Calculated properties

| Formula | Symmetry | System | Theory | Remark | Result |
|---|---|---|---|---|---|
| MgHfPd2 | Fm-3m | +1% biaxial strain in the (111) plane | r2SCAN-L | - | density of states within about 0.2 eV of the Fermi energy 0.587 states/eV per atom; mean magnitude of the group velocity on the Fermi surface 5.988 10⁵ m/s; E_strain 2.038 meV per atom; mean in-plane normal stress in the tension-positive convention 2.013 GPa |
| SrPtO3 | Cmcm | - | r2SCAN+D3(BJ)-ATM | - | εs 11.7 |
| WPd2Ag | P4/mmm | - | PBEsol | - | C13 154.9 GPa; C33 257.8 GPa; C44 96.03 GPa; Poisson's ratio from the Hill-averaged bulk and shear moduli 0.319; vL (polycrystal) 4.717 km/s; transverse wave speed cT in a polycrystalline solid 2.432 km/s |
| Bi6 Ca1 Pt5 | R32 | - | BEEF-vdW | - | heat of formation -0.14 eV/atom |
| Ag1 Ni4 Zr1 | F-43m | -1.2% biaxial strain in the (001) plane | PBEsol | - | volume 12.6 Å³/atom |
| In6 Zr1 | Fm-3m | - | AM05 | - | B0 59 GPa |
| As1 Li1 Rh1 Sc1 | F-43m | - | PET-MAD-S 1.6 (machine-learned potential) | - | B0 124 GPa |
| CaCdPH | P63mc | - | PBEsol | - | B0 56 GPa |
| Cu3 Si2 | C2/m | - | PBEsol | - | ρ_calc 6.658 g/cm³; avg. NN distance rNN 2.385 Å; cell parameter a 7.814 Å; cell length b 3.427 Å; unit-cell parameter c 5.628 Å; cell angle beta (conventional cell) 125.2 degrees |
| Cd1 Pt2 Si2 | C2/m | on the lattice of MgPt2Si2 | PBEsol | without LO-TO splitting | maximum zone-center phonon frequency (no LO-TO splitting) 435 1/cm |
| Ba4Pt | Pm-3m | - | SG4 | - | softest optical mode frequency at q = 0 (negative if unstable) 41.93 1/cm |
| Ag2 Rh3 Sb1 | P-3m1 | +2.4% biaxial strain in the (0001) plane, other dimensions held | PET-OMAD-S (machine-learned potential) | - | softest optical mode frequency at q = 0 (negative if unstable) 72.60 1/cm |
| As1 Hf1 P1 | P4/nmm | - | PBEsol | - | softest optical mode frequency at q = 0 (negative if unstable) 61.57 1/cm |
| Au4 Hf1 | I4/m | - | PBEsol | without LO-TO splitting | maximum zone-center phonon frequency (no LO-TO splitting) 141 1/cm |
| Si1 Sn2 | P3m1 | - | WC | - | volume 29.4 Å³/atom |
| Ge2 Hf2 Ni1 Pt1 | R3m | on the lattice of Ti2PtNiGe2 | PBEsol | without LO-TO splitting | maximum zone-center phonon frequency (no LO-TO splitting) 297 1/cm |